DFT results

- TiBeSi in Pnma: r2SCAN meta-GGA density 3.84 g/cm³, energy above competing phases -41 meV/atom, cohesive energy 4.97 eV/atom, states at Fermi level 0.28 per eV per atom
- Ra2OSe in Pmmn: r2SCAN meta-GGA density 6.98 g/cm³, cohesive energy 4.44 eV/atom
- MgCoO(AsO₄) in C2/c: r2SCAN+U density 4.25 g/cm³
- Ag₂ReF₆ in P3̄1m: r2SCAN meta-GGA density 6.28 g/cm³, cohesive energy 3.90 eV/atom
- K2Ba2Cu3F12 in C2/m: DFT (PBE) density 4.27 g/cm³, energy above competing phases 33 meV/atom, cohesive energy 4.12 eV/atom
- TaNb₃Fe₂B₄ in Amm2: r2SCAN meta-GGA density 8.96 g/cm³, energy above competing phases 14 meV/atom, cohesive energy 6.81 eV/atom, states at Fermi level 0.32 per eV per atom
- PbSO₄ in Cmcm: DFT (PBE) density 4.97 g/cm³, cohesive energy 4.50 eV/atom; vs observed: PbSO4 (Pnma): cohesive energy 2390.4 kJ/mol (298 K); PbSO4 (anglesite, Pnma): density 6.2 g/cm³ (given as specific gravity)
- Hf7Ir3 in P63mc: r2SCAN meta-GGA density 14.74 g/cm³, cohesive energy 7.25 eV/atom, states at Fermi level 0.82 per eV per atom
- PtTeCl2 in C2/m: rev-vdW-DF2 density 5.75 g/cm³, energy above competing phases 67 meV/atom
- elpasolite Cs₂NaLaF₆: r2SCAN meta-GGA density 4.54 g/cm³, energy above competing phases 21 meV/atom, cohesive energy 4.70 eV/atom
- LiTaMoO₆ in P4̄2₁m: r2SCAN meta-GGA density 6.17 g/cm³, energy above competing phases 15 meV/atom, cohesive energy 6.14 eV/atom
- Ag₂Br₃ in P1̄: HSEsol density 5.64 g/cm³, energy above competing phases 47 meV/atom
- PdSeS in Cc: r2SCAN+rVV10 density 5.59 g/cm³, energy above competing phases 39 meV/atom, cohesive energy 3.70 eV/atom
- CsCuHg₂S₃ in P4₂/mmc: r2SCAN meta-GGA density 6.41 g/cm³, cohesive energy 2.56 eV/atom, states at Fermi level 0.01 per eV per atom
- VSiO₃ in R3c: r2SCAN+U density 4.72 g/cm³
- AgMnF₃ in Pm3̄m: r2SCAN+U density 5.21 g/cm³, energy above competing phases 99 meV/atom
- Gd(OH)₃·H₂O in P2₁: r2SCAN+rVV10 density 4.66 g/cm³, cohesive energy 4.52 eV/atom
- NaLiNiF₆ in P321: r2SCAN+U density 3.26 g/cm³, energy above competing phases 1 meV/atom
- CuGaSiSe₄ in I4̄: r2SCAN+rVV10 density 5.09 g/cm³, cohesive energy 3.77 eV/atom; vs observed: CuGaSiSe4 (tetragonal): density 4.74 g/cm³
- Ba₃Au in P6₃22: r2SCAN meta-GGA density 4.72 g/cm³, energy above competing phases -15 meV/atom, cohesive energy 2.82 eV/atom, states at Fermi level 0.81 per eV per atom
- Sr2FeN2 in C2/m: r2SCAN meta-GGA density 4.70 g/cm³, energy above competing phases 14 meV/atom, cohesive energy 4.30 eV/atom
- AgNi₃O₂F₆ in P3̄m1: r2SCAN meta-GGA density 4.71 g/cm³, energy above competing phases 116 meV/atom, cohesive energy 3.93 eV/atom, states at Fermi level 0.07 per eV per atom
- Co₃Zn in P6₃/mmc: r2SCAN meta-GGA density 8.83 g/cm³, cohesive energy 3.86 eV/atom, states at Fermi level 0.88 per eV per atom
- CuMoF₈ in I4̄m2: r2SCAN+U density 4.24 g/cm³
- NiMnI₂ in R3m: r2SCAN+rVV10 density 5.49 g/cm³, energy above competing phases 311 meV/atom, cohesive energy 3.12 eV/atom
- TiFeAs in Pnma, no spin: r2SCAN meta-GGA density 7.40 g/cm³, cohesive energy 4.64 eV/atom, states at Fermi level 0.85 per eV per atom
- Sr₂RuTaO₆ in C2/m: r2SCAN meta-GGA density 7.30 g/cm³, energy above competing phases 15 meV/atom, cohesive energy 6.24 eV/atom, states at Fermi level 0.26 per eV per atom
- HgSnF₈ in Cmmm: optB86b-vdW density 5.18 g/cm³
- Mn5Co8Al3 in R-3m: r2SCAN meta-GGA density 7.37 g/cm³, cohesive energy 4.34 eV/atom, states at Fermi level 0.37 per eV per atom
- gamma-MnO2 in C2/m: DFT (PBE) density 4.88 g/cm³, energy above competing phases -114 meV/atom, cohesive energy 5.06 eV/atom; vs observed: MnO2 (phase not stated): cohesive energy 1299.1 kJ/mol (298 K); MnO2 (pyrolusite, P42/mnm): density 5.06 g/cm³ (from specific gravity)
- BiRuSe in P21/c: r2SCAN+rVV10 density 10.28 g/cm³, energy above competing phases -43 meV/atom, cohesive energy 4.30 eV/atom
- W₃NiB₃ in Cmcm: r2SCAN meta-GGA density 14.85 g/cm³, cohesive energy 7.17 eV/atom, states at Fermi level 0.281 per eV per atom